Within r²SCAN, Cr3Mo4 (100) in I4/mmm (slab thickness = 4.5 Å) is found to have a workfunction of 3.98 eV.